Computed values

| Compound | Space group | Case | Theory | Result |
|---|---|---|---|---|
| tetragonal CaFeGe2Ir | I-4m2 | - | PBEsol+DMFT | largest lasting moment of a d shell in the paramagnet 1.366 μB; largest instantaneous moment of a d shell 2.107 μB |
| trigonal ReSiTa | P31m | Re_{Si} (q = 0) defect (6-fold site), cell size N_atoms = 27 | PBEsol | density of states within about 0.4 eV of the Fermi level 0.534 states/eV per atom |